{"compound": "N on O's site in amorphous In-Zn oxide (In:Zn = 1:2)", "system": "at an O site originally bonded to Zn at 1.95 Å, Zn at 1.98 Å, In at 2.17 Å, In at 2.28 Å", "method": "DD-PBE0", "remark": "a learned potential made the glass; not checked against measurements, and a related check on crystals missed; one site in one model", "Ec − ε(+/−) [eV]": 0.67, "ε(+/−) − Ev [eV]": 2.04}
{"compound": "bare TiN(100) surface", "system": "bis(ethylbenzene)molybdenum adsorbed on a full inhibitor layer of 3-hexyne (bound by hexyne → C6H9* + ½ H2; 2.8 per nm²), less one molecule per cell,, 1.78 nm² supercell, gas pressure 10 Pa", "method": "transition-state theory on optB88-vdW//r2SCAN+rVV10", "remark": "not checked against measurements; a structure isn't fully relaxed; with estimated vibrations", "base-10 logarithm of the equilibrium fractional coverage of the intact adsorbate at 250 °C, without reactions": -3.7}
{"compound": "gaseous Co(iPr-amd)3", "system": "iPr-amd: N,N'-diisopropylacetamidinato", "method": "r2SCAN-D4//PBE0-D3(BJ)", "singlet–triplet splitting, ET − ES [kJ mol⁻¹]": 52.3}
{"compound": "one Sn atom on free-standing pristine monolayer 1T-TiS2", "system": "where it lands", "method": "r2SCAN+rVV10", "Bader charge on the Sn atom [e]": 1.11, "shortest Sn–S distance d_min [Å]": 2.58, "shortest Sn–Ti distance d_min [Å]": 3.28}
{"compound": "reaction Ir(Me-amd)* → Ir* + Me-amd* on Al/Ir-terminated IrAl(110)", "system": "Me-amd: N,N'-dimethylacetamidinate", "method": "rev-vdW-DF2", "remark": "this method missed its lab check", "Ea from the adsorbed reactant [eV]": 0.42}
{"compound": "layered hexagonal ZnO doped with 25 cat% Cd, held flat", "system": "zero pressure, one Zn₃₆Cd₁₂O₄₈ SQS", "method": "r2SCAN meta-GGA", "remark": "not checked against measurements", "energy above the wurtzite phase [meV per formula unit]": 105.1}
{"compound": "amorphous SiO₂ with 4.1 Si-CH₃ groups/nm²", "system": "Si atom (in a molecule with no bond to the surface; bonded to 2 H and 2 N) of intact adsorbed SiH2(NEt2)2, coverage = 0.69/nm2", "method": "HSE06 ΔSCF on r2SCAN+rVV10 geometries", "remark": "its lab check passed, but had no case like this; one small patch, and a learned potential made the glass", "binding energy Eb of the silicon 2p3/2 level with respect to the vacuum level of the surface without adsorbates (calibrated to one measured line) [eV]": 105.39, "Si 2p3/2 binding energy shift relative to the substrate peak [eV]": -2.72}
{"compound": "aqueous [BiF4(H2O)]⁻", "system": "square pyramidal, singlet", "method": "ωB97M-V/SMD//B3LYP-D4 with 12 explicit outer waters", "combined IAO charge of all outer-sphere H2O molecules [e]": -0.25}
{"compound": "amorphous In-Ga-Zn-O (In:Ga:Zn = 1:2:1)", "system": "O atom (bonded to 2 Ga and 1 Zn; 2.89 Å from the defect) at an O vacancy holding two H (charge +2; as one H on metal and a hydroxyl; the missing O was bonded to 1 Ga and 3 Zn; nearest metals Zn at 1.8 Å, Zn at 1.9 Å, Zn at 2.1 Å, Ga at 2.4 Å and In at 3.4 Å)", "method": "r2SCAN meta-GGA", "remark": "such values missed their lab check; a learned potential made the glass", "C_Q(¹⁷O) [MHz]": 5.44, "EFG asymmetry parameter η": 0.55}
{"compound": "aqueous conversion of [Cu(C6H6O7)(H2O)3] (octahedral, doublet, ligand bound by 1 alcohol OH and 2 carboxyl O, protonated at carboxyl O and coordinated alcohol O) to [Cu(C6H6O7)(H2O)2] (square pyramidal, doublet, ligand bound by 1 alcohol O and 2 carboxyl O, protonated at carboxyl O ×2)", "system": "balanced by liquid water; ligand, in any protonation state: citrate", "method": "PBE0-D3(BJ)/SMD//B3LYP-D4 with no outer waters", "remark": "not checked against measurements", "ΔG°(25 °C) [kJ mol⁻¹]": -1.8}
{"compound": "CoCp(CO)2 adsorbed on AlN(0001), with NH2 on three in four of the top Al atoms and NH3 on the rest", "system": "molecularly adsorbed at 1.00 per nm²", "method": "rev-vdW-DF2//r2SCAN+rVV10", "remark": "not checked against measurements; the slab has an unscreened polarization field", "electronic adsorption energy ΔE_ads, exothermic negative [eV]": -0.51}
{"compound": "alpha-Al₂O₃", "space_group": "R3̄c, rhombohedral", "system": "complex of a N atom occupying an O lattice site and a C atom occupying an Al lattice site, charge -1, spin 1/2, about C1 symmetry, nucleus: O with 1 C at 1.44 Å and 3 Al at 1.94 to 2.13 Å, 1.44 Å from the atom with the most spin", "method": "PBEsol on HSE06 geometries", "remark": "this charge is never the stable one", "Fermi contact hyperfine coupling a_iso of ¹⁷O [MHz]": -15.7, "b(¹⁷O) in A∥ = a + 2b [MHz]": -10.3, "¹⁷O nuclear quadrupole coupling e²Qq/h [MHz]": -8.20, "net spin within the atom's Voronoi cell [electrons]": 0.059}
{"compound": "β-Si₃N₄(0001) with 6.0 × 10¹⁴ cm⁻² OH and 6.0 × 10¹⁴ cm⁻² NH", "system": "reaction [C4H12NSi]* + Ru(tmm)(CO)3 → [C4H12NSi]Ru(tmm)(CO)2* + CO (Ru(tmm)(CO)3 = tricarbonyl(trimethylenemethane)ruthenium) at a full inhibitor layer of bis(dimethylamino)dimethylsilane (bound by SiMe2(NMe2)2 + H* → SiC4H12N* + C2H7N; 2.0 per nm²), simulation cell cross-section 1.50 nm²", "method": "r2SCAN+rVV10", "remark": "not checked against measurements; an unconfirmed saddle; the slab has a lower form", "ETS relative to the separated reactants [eV]": 1.52, "barrier height measured from the adsorbed state [eV]": 1.90}
{"compound": "4H-SiC", "system": "Ru atom occupying a Si lattice site, 4H polytype, charge 0, on the Si site with 4 C at 1.89 to 1.90 Å, atom: C with 3 Si at 1.88 Å and 1 Ru at 1.98 Å, 2.0 Å from the defect", "method": "HSE06 ΔSCF on r2SCAN geometries", "remark": "such values missed their lab check", "carbon 1s core-electron binding energy minus its value at the same site in the defect-free lattice [eV]": 0.03, "C 1s core-level binding energy shift relative to the average over C sites in the perfect crystal [eV]": 0.05}
{"compound": "the gas-phase dissociation FeCl(CO)2 → Fe(CO)2 + Cl", "method": "ωB97M-V//ωB97X-D3(BJ)", "remark": "not checked against measurements; the double hybrid and the other functionals disagree; a ground state's spin is unsure", "BDE(0 K) [eV]": 4.28}
{"compound": "amorphous MoO3 with 4.1 OH per nm² (a model of molybdenum's native oxide), carrying the product of Mo(CO)6 → Mo(CO)5* + CO", "system": "reaction Mo(CO)5* + H2 → Mo(CO)5(H2) (which leaves the surface), 1.46 nm² supercell, gas pressure 10 Pa", "method": "transition-state theory on HSE06-D3(BJ)//r2SCAN+rVV10", "remark": "not checked against measurements; from a constrained structure, not a true saddle; one patch of a glass that a learned potential made; the precursor's own reaction is doubtful; with estimated vibrations", "log10(r_net / s⁻¹) per site at 150 °C, competing reactions neglected": -0.8, "log10(r_net / s⁻¹) per site at 250 °C, competing reactions neglected": 0.1, "log10(r_net / s⁻¹) per site at 350 °C, competing reactions neglected": 0.7, "log10(r_net / s⁻¹) per site at 450 °C, competing reactions neglected": 1.2}